Simulation summary

| Crystal | Space group | System | Functional | Remark | Result | measured |
|---|---|---|---|---|---|---|
| NiFe4 | R-3m, #166 | (0001) slab, 10.0 Å thick | r2SCAN+rVV10 | - | total magnetic moment per atom 2.46 μB per atom | - |
| GaNiRhMn | F-43m, #216 | - | GGA-PBEsol | - | density of electronic states g(E) within roughly 0.2 eV on either side of the Fermi level 0.625 states/eV per atom; average Fermi velocity 3.815 10⁵ m/s; spin polarization near EF -22.29 %; largest local spin magnetic moment μ_spin 3.476 μ_B | - |
| VRb2F2Cl4 | C2/m, #12 | (1 1 0) slab, 5.6 Å thick | HSE06 hybrid DFT | - | largest local spin magnetic moment μ_spin 0.813 μ_B | - |
| PtSeTe | P21/m, #11 | Pt_Te^0, 24-atom simulation cell | MVS | - | density of electronic states g(E) within roughly 0.4 eV on either side of the Fermi level 0.239 states/eV per atom | - |
| GaNb2C | R-3m, #166 | (11-20) slab, 9.4 Å thick | mBEEF | - | calculated VBM–CBM gap 0.00 eV | - |
| AlZn4Au3Y2 | P-4m2, #115 | Ni_Zn (site 3 of 3), 1 out of 16 | HSE06 hybrid DFT | doubtful: it includes the strain energy of another functional's geometry | energy of substitution -0.01 eV | - |
| Al2AgCuCo | Cmcm, #63 | - | SevenNet-0 (machine-learned potential) | - | maximum zone-centre vibrational frequency of the computational cell 304.1 cm-1 | - |
| Na2S2O7 | P-1, #2 | V_O^0 (site 7 of 7), 44-atom simulation cell | r2SCAN+D3(BJ) | - | calculated widest gap in the density of states around EF 4.907 eV; calculated HOMO-LUMO energy gap ΔEHL 4.907 eV | - |
| AlNiPt2Co2 | - | (110)-oriented slab, thickness ≈ 8 Å, Cu substituted for the outermost Al | r2SCAN meta-GGA | - | density of electronic states g(E) within roughly 0.2 eV on either side of the Fermi level 0.827 states/eV per atom; spin polarization near EF -36.11 %; largest local spin magnetic moment μ_spin 2.247 μ_B | - |
| CuCo4 | - | (110)-oriented slab, t_film ≈ 12 Å, surface ∥ parent {210}_cubic, outermost Co → Ni | HSE06 hybrid DFT | - | calculated VBM–CBM gap 0.00 eV | - |
| UB2O6 | C2, #5 | two-dimensional structure, 1 layer thick | r2SCAN+D4 | - | energy of cleavage 0.35 J m-2 | - |
| AuCuAg7 | Cm, #8 | - | PET-OMat-S (machine-learned potential) | - | speed of sound (shear waves, polycrystal) 1.455 km s⁻¹; Debye temperature ΘD from the average sound velocity 189.5 K | - |
| Ag2PdSnF8 | P-1 | (110) surface, 7.5 Å film | HSEsol | - | calculated VBM–CBM gap 3.04 eV | - |
| SnSO | Imma, #74 | - | HSE06 hybrid DFT | - | enthalpy of formation -0.92 eV atom⁻¹ | - |
| BiCu3Ba2O6 | P4/mmm, #123 | - | GGA-PBEsol | - | K0 96 GPa | - |
| ZrSSe | Pmn21 | sheet, 5 layers | r2SCAN+D3(BJ)-ATM | - | calculated VBM–CBM gap 0.91 eV | ZrSSe (P-3m1): band gap = 1.46 eV (single crystal, n-type, approximate) |